[HSE06] ordered Hf₀.₅Zr₀.₅O₂ (Pc), complex formed by a tantalum substitutional on hafnium and a gallium substitutional on hafnium, chemically ordered alloy, most stable configuration at every charge state (remark: the supercell may bias an open shell's anisotropy; a charge isn't stable at this strain; not checked against measurements): formation energy at +2% (001) biaxial strain relative to the unstrained crystal, charge state -1, Fermi level at the valence band maximum = -38 meV